First-principles data

## Al(C2H5)3 + CH3 → Al(C2H4)(C2H5)2 + CH4 (abstraction, gas phase)
r2SCAN-D4//ωB97X-D3(BJ) results
ΔH_r(T = 298 K): -80.1 kJ mol⁻¹

## amorphous SiO2 with 4.1 Si-CH3 per nm², etch step (*O)3Si(CH3) + HF(g) + HF(g) → (*O)2SiF(CH3) + *OH + HF(g) (HF breaking the Si-O back bond, with a second HF as the proton's relay), at the Si that starts bonded to O at 1.61, O at 1.64, O at 1.66 and C at 1.84 Å, whose 1.66 Å bond breaks, 1.45 nm² cell
transition-state theory on rev-vdW-DF2//r2SCAN+rVV10 results
remark: r2SCAN+rVV10 missed its lab check on barriers; may include the release of crowding strain; one patch of a glass that a learned potential made; one site of one small amorphous model
log₁₀ of the surface reaction rate constant k (s⁻¹) from the adsorbed state at 25 °C: -4.6
log₁₀ of the surface reaction rate constant k (s⁻¹) from the adsorbed state at 250 °C: 2.0
log₁₀ of the surface reaction rate constant k (s⁻¹) from the adsorbed state at 600 °C: 5.4

## Si(111):F with one F on every atop site, band of the Si-F stretch of F bonded to Si (one mode per cell), 1.2 nm² cell
r2SCAN+rVV10 results
remark: an idealized termination
ν̃_harm: 899 cm-1

## ferroelectric orthorhombic HfO2, interstitial Fe diffusion, path: the lowest for long-range travel along one line, charge +3
PBEsol results
remark: a change of spin could lower the barrier; a rival form or path lies close; not checked against measurements
activation volume for migration (positive when the barrier increases with pressure): -2.9 Å^3